Computed values

Compound & Space group & Method & Result \\
\hline
AsMnRb & P4/nmm, tetragonal & r²SCAN with spin–orbit coupling & magnetocrystalline anisotropy constant 0.48 MJ/m³; magnetic anisotropy ΔE 0.23 meV per magnetic atom \\
Au$_5$Mg$_2$Pd & Pbam, orthorhombic & r²SCAN & DOS at E$_F$ with SOC 0.34 per eV per atom \\
CaF$_{10}$Mn$_2$ & C2, monoclinic & r²SCAN+U shifted to the HSE06 gap & refractive index n (λ → ∞) 1.58; electronic dielectric constant 2.48; refractive index n (λ = 589 nm) 1.60; long-wavelength Δn 0.100; birefringence (λ = 589 nm) 0.105; Abbe value 30 \\
AgHgI3 & C2/m & r²SCAN+rVV10 & atomic volume 37 Å³/atom \\
GdOs$_2$Si$_2$ & I4/mmm, tetragonal & r²SCAN & N(E$_F$) 0.54 per eV per atom \\
kyanite-type Al$_2$GeO$_5$ & - & r²SCAN & G 114 GPa; E 281 GPa; Poisson's ratio (μ) 0.23; D$_{calc}$ 4.43 g/cm3; incompressibility K 175 GPa; universal anisotropic index 0.45 \\
AuCTi$_3$ & P2$_1$/m, monoclinic & r²SCAN & distance between the nearest titanium and carbon atoms 2.08 Å; distance between the nearest titanium and gold atoms 2.76 Å \\
NbW & P4/nmm, tetragonal & r²SCAN & CIE L* 80; CIELAB a* 1; b* coordinate in CIELAB colour space 2; C* 2 \\
NbV4W & F-43m & r²SCAN & elastic stiffness constant C$_{11}$ 337 GPa; elastic stiffness constant C$_{12}$ 169 GPa; elastic stiffness constant C$_{44}$ 86.8 GPa \\
BCo$_4$Tb & P6/mmm, hexagonal & r²SCAN & unscreened plasma frequency 3.23 eV; rms band velocity at the Fermi level 3.03 ×10⁵ m/s; interconnect figure of merit ρλ 16.9 ×10⁻¹⁶ Ω m²; lowest plasma frequency ω$_p$ 2.80 eV; maximum plasma energy ħω_p 3.95 eV; resistivity × MFP along the best axis 15.0 ×10⁻¹⁶ Ω m² \\
Ga$_7$La$_3$Pd$_4$ & C2/m, monoclinic & r²SCAN & mean Bader charge on lanthanum atoms 1.49 e; mean Bader charge on palladium atoms -1.00 e; mean Bader charge on gallium atoms -0.07 e \\
Cl$_8$InSn$_2$Y & P$\bar{1}$, triclinic & r²SCAN+rVV10 & atomic volume 30 Å³/atom \\
Au$_2$Si$_4$Y$_3$Zn$_2$ & Immm, orthorhombic & r²SCAN & σ$_{abs}$/V for a small spherical nanoparticle in water at λ = 400–700 nm 14 μm²/μm³; σ$_{abs}$/V for a small spherical nanoparticle in water at λ = 700–1350 nm 6.9 μm²/μm³ \\
F$_5$MoTl$_2$ & C2/c, monoclinic & r²SCAN+U & heat of formation -2.4 eV per atom \\
MgInVO4 & P4122 & r²SCAN+U & main component V$_{zz}$ of the EFG tensor at Mg -0.59 ×10²¹ V/m²; EFG asymmetry parameter η at the Mg site 0.14; size of the Mg NMR quadrupolar coupling C$_Q$ 2.85 MHz; highest nuclear quadrupole resonance frequency of magnesium 0.851 MHz; main component V$_{zz}$ of the EFG tensor at In -2.19 ×10²¹ V/m²; EFG asymmetry parameter η at the In site 0.88 \\
AuHf$_2$Pd$_2$ & Cmcm, orthorhombic & r²SCAN & distance between the nearest hafnium and palladium atoms 2.74 Å; distance between the nearest hafnium and gold atoms 2.87 Å \\